We ran PBE0-D3(BJ)//ωB97X-D3(BJ) on the gas-phase dissociative ionization e⁻ + InMe3(PH3) → InMe2(PH3)⁺ + CH3 + 2 e⁻ (remark: not checked against measurements) and found that its thermodynamic threshold (T = 0 K) is 7.88 eV. We ran r2SCAN+rVV10 on tricarbonyl(2,3-dimethylbutadiene)ruthenium adsorbed on 4H-SiC(0001), with one OH on each top Si atom (1.02 intact molecules per nm²) (remark: an idealized termination) and found that its substrate deformation energy E_def,sub is 0.03 eV, its molecular deformation energy on adsorption is 0.01 eV, its interaction energy of the deformed adsorbate and surface is -0.65 eV and its nonlocal correlation contribution to the adsorption energy (dispersion) is -0.47 eV. When the reaction Hf(NEtMe)4 → C12H31HfN4* + H* (by C-H scission; Hf(NEtMe)4 = tetrakis(ethylmethylamido)hafnium) on bare Pt(111) surface (in-plane cell area 1.07 nm²) is calculated with optB88-vdW//r2SCAN+rVV10 (remark: not checked against measurements; its electronic state is in doubt), the reaction energy with the products still adsorbed and the surface annealed, referenced to the separated reactants is -3.46 eV. We ran HSE06 hybrid DFT on carbon replacing oxygen next to carbon replacing oxygen (C_O–C_O) in bixbyite In2O3 (space group Ia-3) (ground-state configuration in each charge state) (remark: not checked against measurements) and found that its lowest principal value of the force dipole tensor at defect charge q = +2, Fermi level at the top of the valence band (positive when it dilates the crystal) is 5.6 eV, its median eigenvalue of P_ij for q = +2 and E_F = E_v (positive = lattice expansion) is 12.1 eV and its P_1 in the +2 charge state for E_F = E_v (elastic dipole principal values ordered P_1 ≥ P_2 ≥ P_3, positive for dilatation of the crystal) is 16.7 eV.